DFT results

Within DFT-HSE06, Pt_{i} diffusion in Al1 N1 (q=0) (remark: r2SCAN's value in the smaller cell, where this and the later corrections are taken, differs from the larger cell's by 0.23 eV; this method missed its lab check) is found to have a migration barrier (within the (0 0 1) plane) of 1.27 eV.
Within DFT-r2SCAN, N_{i} diffusion in Ru is found to have a migration barrier (along [0 0 1]) of 0.99 eV and a upper bound on the migration barrier (in all three dimensions) of 1.08 eV.
Within DFT-r2SCAN, diffusion of Ta-site Al via Ta vacancies in C1 Ta1 in No. 225 (rock-salt) (remark: The lowest form has the vacancy as far from the guest as the definition allows, so they may repel, and be kept together only by the definition) is found to have a migration barrier (in all three dimensions) of 5.00 eV and a top of the highest hop in which the guest moves of 2.13 eV.
Within RPA+ on HSE06's orbitals, Au migration by the interstitial mechanism in SiO2 (α-quartz, charge -1) (remark: this method missed its lab check) is found to have a migration barrier (along [0 0 1]) of 0.40 eV.